At the r2SCAN on r2SCAN+rVV10 geometries level, a free-standing (100) film of 6 cation layers cut from polar orthorhombic (Pca21) ZrO2 (polar axis c, 1×2 cell, bare, doped with 1 Si for Zr per 51 Å² cell, dopants in the second cation layer) (remark: not checked against measurements; includes the doped film's leaving its phase) shows an E<sub>sol</sub> (α-cristobalite in, m-ZrO<sub>2</sub> out) of 0.274 eV per Si and a doping-induced change in the vacuum level difference (dopant-side surface minus opposite surface) of -0.06 eV. According to r2SCAN+rVV10, a free-standing (-111) film of 6 cation layers cut from monoclinic (P21/c) HfO2 (bare, doped with 1 Si for Hf per 44 Å² cell, dopants in the outermost cation layer) (remark: not checked against measurements) has an E<sub>sol</sub> (α-cristobalite in, m-HfO<sub>2</sub> out) of 1.028 eV per Si and a doping-induced change in the vacuum level difference (dopant-side surface minus opposite surface) of 0.76 eV. According to PBEsol on r2SCAN+rVV10 geometries, a freestanding Hf<sub>0.5</sub>Zr<sub>0.5</sub>O<sub>2</sub> membrane with (100) faces and 6 cation layers, derived from the polar oIII polymorph (Pca2_1) (polar axis c, Hf and Zr in alternate planes, 1×2 cell, bare, doped with 1 Si for Hf per 51 Å² cell, dopants in the outermost cation layer at the face with the lower vacuum level before doping) (remark: not checked against measurements; the doped film is only metastable) has an E<sub>sol</sub> (α-cristobalite in, m-HfO<sub>2</sub> out) of -0.036 eV per Si and a doping-induced change in the vacuum-level step (face with the higher undoped vacuum level minus face with the lower) of 0.05 eV.